Q: What does HISS give for a Ga dangling bond (backed by three N) after Cl addition, near the interface of SiO2 on the polar faces of GaN (distance from interface 1 0.6 Å, within GaN, (0001) Ga-face in contact with SiO2) (remark: one site in one model; a metastable level in HSE06; a lower structure may be missing; the passivant also bonds to other atoms; the same calculation in HSE06 missed its lab check)?
A: The transition level above valence band of GaN (+2/+1) is 0.13 eV.